Simulation summary

Solute Co atoms in Ta<sub>2</sub>C (P-3m1, #164) (rich limits set by the pure elements or spontaneous vacancies, ignoring other compounds) was studied in RPBE on r2SCAN geometries (remark: the same calculation in r2SCAN missed its lab check), where its Ta-rich equilibrium activation enthalpy of diffusion via V_Ta, with its most stable site as the zero of energy equals 7.34 eV and its equilibrium activation energy Q for diffusion via Ta vacancies in the C-rich limit, measured from its lowest-energy site equals 6.35 eV.
the gas-phase reaction NiBr2 → NiBr + Br was studied in a collision-limit estimate on ωB97M-V//PBE0-D3(BJ) (remark: not checked against measurements), where its upper-limit estimate of log10(k<sub>∞</sub> / s⁻¹) at T = 200 °C equals -15.3, its upper-limit estimate of log10(k<sub>∞</sub> / s⁻¹) at T = 300 °C equals -9.7 and its upper-limit estimate of log10(k<sub>∞</sub> / s⁻¹) at T = 400 °C equals -5.8.
the Si(OH)<sub>3</sub>-SiH<sub>3</sub> + HO<sub>2</sub>⁻ reaction in water (Si–Si bond oxidation, silicon cluster model) (3 further explicit waters, etchant at 1 mol/L, multistep oxidation) was studied in PBE0-D3(BJ)/SMD//B3LYP-D4 (remark: this method missed its lab check), where its Gibbs energy of activation at 25 °C taken as the largest increase from the reactants or any preceding minimum equals 34.4 kJ/mol and its lg(k/s⁻¹) per bond from Eyring theory at 25 °C and c(etchant) = 1 mol/L equals 6.8.
vacant O site in amorphous InGaZnO<sub>4</sub> (270 K/ps quench) (mean over sites) was studied in HSE06 (relaxed in HSE06) + transition-state theory with r2SCAN prefactors (remark: a learned potential made the glass; not checked against measurements), where its log10 of the vacancy hop rate (s⁻¹), lowest-barrier hop, charge state +2, 100 °C equals 3.3, its log10 of the vacancy hop rate (s⁻¹), lowest-barrier hop, charge state +2, 250 °C equals 6.0 and its log10 of the vacancy hop rate (s⁻¹), lowest-barrier hop, charge state +2, 400 °C equals 7.5.